Computed values

Formula  Symmetry  System  Functional  Remark  Surface energy σ [J/m^2]
orthorhombic Ti<sub>3</sub>MoC<sub>3</sub>(001) slab  Cmcm  10.7 Å thick film  HSE12s  doubtful: it includes the strain energy of another functional's geometry  1.9
monoclinic Cs<sub>2</sub>Ge<sub>3</sub>Te<sub>5</sub>(010) slab  C2/m  8.7 Å thick film  r2SCAN+rVV10  -  0.3
tetragonal Ti<sub>3</sub>W<sub>2</sub>Zn(110) slab  P4/mmm  9.0 Å thick film  DFT (PBEsol)  -  2.4
Ir8Co  I4/mmm  (100) surface, 8.0 Å film  DFT (PBEsol)  -  3.4
tetragonal Cr<sub>5</sub>Ir(110) slab  P4/mmm  4.0 Å thick film  PBEsol+SOC  doubtful  3.1
monoclinic V<sub>2</sub>IrTe<sub>6</sub>(110) slab  C2/m  7.7 Å thick film  r2SCAN meta-GGA  -  0.8
cubic VAl<sub>12</sub>(001) slab  Im-3  11.3 Å thick film  PET-OMat-S (machine-learned potential)  -  1.2
monoclinic ordered In<sub>0.6</sub>Ga<sub>0.4</sub>P<sub>0.2</sub>As<sub>0.8</sub>(010) slab  Cm  6.2 Å thick film  HSE06 hybrid DFT  -  0.6
EuCuGa3  I4mm  (100) surface, 6.3 Å film  HISS  not the ground state; doubtful: it includes the strain energy of another functional's geometry  1.0
rhombohedral Cr<sub>3</sub>Fe(0001) slab  R-3m  4.0 Å thick film  MACE-MPA-0 (machine-learned potential)  -  3.0
orthorhombic Co<sub>2</sub>PtNi<sub>4</sub>(010) slab  Imm2  8.7 Å thick film  AM05  doubtful: it includes the strain energy of another functional's geometry  2.9
monoclinic Ru<sub>2</sub>Co<sub>2</sub>NiSi<sub>10</sub>(100) slab  C2/m  9.1 Å thick film  DFT (PBEsol)  -  2.1